DFT results

Task: estimate the harmonic transition-state theory on optB88-vdW//rev-vdW-DF2 result for the dissociation of adsorbed Ta(CH3)3(NH2)Cl2 to adsorbed Ta(CH3)2(NH2)Cl2 and CH3 on N-terminated ε-TaN(10-11) (remark: the same calculation in rev-vdW-DF2 missed its lab check on barriers; a bond is so stretched that an adsorbate may be little more than its pieces; no saddle was found on the path; further bonds break past the saddle).
Answer: log10 of the site-normalized backward rate constant in s⁻¹ at unit coverages, 300 °C -5.4

Q: What does harmonic transition-state theory on r²SCAN+rVV10//rev-vdW-DF2 give for the reaction MoCl* → Mo* + Cl* on Si-terminated Mo3Si(110) precovered with 5.9 Si per nm² (1.35 nm² cell) (remark: the same calculation in rev-vdW-DF2 missed its lab check on clean surfaces' barriers; the surface itself rearranges; the products may have a lower form, or attract)?
A: The log10 of the site-normalized backward rate constant in s⁻¹ at unit coverages, 300 °C is 13.1.

Task: estimate the harmonic transition-state theory on rev-vdW-DF2 result for the reaction CoCp2* + O* → Co(cyclo[CCHCHCHCH])(Cp)* + OH* on Co(0001) (remark: this method missed its lab check on barriers; an adsorbate's ring lies on the surface, and has nearly left its metal).
Answer: log10 of the site-normalized backward rate constant in s⁻¹ at unit coverages, 300 °C -5.1

Q: What does harmonic transition-state theory on optB88-vdW//rev-vdW-DF2 give for the reaction Al(CH3CH(CH2)CH3)2* → Al(CH3CH(CH2)CH3)* + CH3CH(CH2)CH3* on Al-terminated D023-ZrAl3(110) (remark: the same calculation in rev-vdW-DF2 missed its lab check on barriers; no saddle, as the path falls straight to the products)?
A: The log10 of the site-normalized backward rate constant in s⁻¹ at unit coverages, 300 °C is 11.6.

Q: What does harmonic transition-state theory on r²SCAN+rVV10//rev-vdW-DF2 give for the reaction RhCp(CO)2* → Rh(CO)2* + (Cp)* on Rh(111) (remark: the same calculation in rev-vdW-DF2 missed its lab check on barriers; a ligand is bound by another atom than usual; it probably has a faster way to split; DFT didn't follow the whole path; the slab's lower magnetic state isn't used)?
A: The log10 of the site-normalized backward rate constant in s⁻¹ at unit coverages, 300 °C is 0.9.

Q: What does harmonic transition-state theory on RPBE//rev-vdW-DF2 give for the reaction H2O2* → OOH* + H* on Ir(111) precovered with 1.9 (MeCp) per nm² (1.61 nm² cell) (remark: an adsorbed state may be short-lived)?
A: The log10 of the site-normalized backward rate constant in s⁻¹ at unit coverages, 300 °C is 8.5.

Q: What does harmonic transition-state theory on optB88-vdW//rev-vdW-DF2 give for the reaction Ru(acac)2(CO)2* → Ru(acac)(CO)2* + acac* on Ru(0001) (acac: acetylacetonate) (remark: the same calculation in rev-vdW-DF2 missed its lab check on barriers; a ligand is bound by another atom than usual; DFT didn't follow the whole path)?
A: The log10 of the site-normalized backward rate constant in s⁻¹ at unit coverages, 300 °C is -4.5.

Task: estimate the harmonic transition-state theory on optB88-vdW//rev-vdW-DF2 result for SiI3N(CH3)2_ad → SiI2N(CH3)2_ad + I_ad on the (010) facet of ScSi terminated by both Sc and Si (axis lengths c < a < b) (remark: the same calculation in rev-vdW-DF2 missed its lab check on barriers; it probably has a faster way to split; no saddle, as the path falls straight to the products; a reactant or product has no intact minimum).
Answer: log10 of the site-normalized backward rate constant in s⁻¹ at unit coverages, 300 °C -18.4

Task: estimate the harmonic transition-state theory on rev-vdW-DF2 result for the dissociation of adsorbed SiH2I2 into adsorbed SiHI2 and H on the Ni-covered, Si-terminated NiSi2(111) surface (15.6 Ni nm⁻²) (slab area 1.15 × 10⁻¹⁴ cm² per cell) (remark: this method missed its lab check on clean surfaces' barriers).
Answer: log10 of the site-normalized backward rate constant in s⁻¹ at unit coverages, 300 °C 13.1 and log10 of the probability of reaction per surface impingement from the gas at 300 °C 0.0

Task: estimate the harmonic transition-state theory on RPBE//rev-vdW-DF2 result for the reaction Al(CH3CH(CH2)CH3)2* + RuF5* → Al(CH3CH(CH2)CH3)2F* + RuF4* on Al-terminated RuAl(100) (remark: only an estimate, as no saddle converged).
Answer: log10 of the site-normalized backward rate constant in s⁻¹ at unit coverages, 300 °C -9.9

Task: estimate the harmonic transition-state theory on r²SCAN+rVV10//rev-vdW-DF2 result for Si3H8* → SiH3SiHSiH3* + H* on Si-terminated HfSi(210) (b < c < a) (remark: the same calculation in rev-vdW-DF2 missed its lab check on barriers; the barrier may be too low, as DFT didn't follow the whole path).
Answer: log10 of the site-normalized backward rate constant in s⁻¹ at unit coverages, 300 °C 6.3 and log10 of the probability of reaction per surface impingement from the gas at 300 °C 0.0

Q: What does harmonic transition-state theory on optB88-vdW//rev-vdW-DF2 give for the reaction Mo(NH3)(PF3)2* → Mo(PF3)2* + NH3* on Mo/N-terminated β-Mo2N(001) (remark: the same calculation in rev-vdW-DF2 missed its lab check on barriers; the program warned about an electronic state)?
A: The log10 of the site-normalized backward rate constant in s⁻¹ at unit coverages, 300 °C is 5.5.

Q: What does harmonic transition-state theory on RPBE//rev-vdW-DF2 give for the reaction AlH2(iPr-amd)* → AlH(iPr-amd)* + H* on Al/Cu-terminated θ-CuAl2(101) (iPr-amd: N,N'-diisopropylacetamidinate)?
A: The log10 of the site-normalized backward rate constant in s⁻¹ at unit coverages, 300 °C is 2.4 and the log10 of the probability of reaction per surface impingement from the gas at 300 °C is -10.2.

Q: What does harmonic transition-state theory on r²SCAN+rVV10//rev-vdW-DF2 give for the ALD surface step H2O* + I* → HI* + OH* on Mo(321) with 6.3 nm⁻² of preadsorbed I (slab area 1.11 × 10⁻¹⁴ cm² per cell) (remark: the same calculation in rev-vdW-DF2 missed its lab check on clean surfaces' barriers; an adsorbed state may be short-lived)?
A: The log10 of the site-normalized backward rate constant in s⁻¹ at unit coverages, 300 °C is 4.6.

Task: estimate the harmonic transition-state theory on rev-vdW-DF2 result for the reaction Si2H6* → 2 SiH3* on Si-terminated IrSi(011) (axes b < a < c) precovered with 4.4 PF3 per nm² (1.57 nm² cell) (remark: this method missed its lab check on clean surfaces' barriers; an adsorbed state may be short-lived; only an estimate, as no saddle converged; further bonds break past the saddle).
Answer: log10 of the site-normalized backward rate constant in s⁻¹ at unit coverages, 300 °C -5.4

Task: estimate the harmonic transition-state theory on RPBE//rev-vdW-DF2 result for the reaction Si3H8* → SiH3SiH2* + SiH3* on Si-terminated CoSi2(111) precovered with 2.7 Me-amd per nm² (1.49 nm² cell, Me-amd: N,N'-dimethylacetamidinate) (remark: the layer rearranges into a higher form than its reference, and a lower one may exist; the layer has a lower arrangement that the search missed; the barrier may be too high, as the path starts above the reactants' lowest state).
Answer: log10 of the site-normalized backward rate constant in s⁻¹ at unit coverages, 300 °C -6.6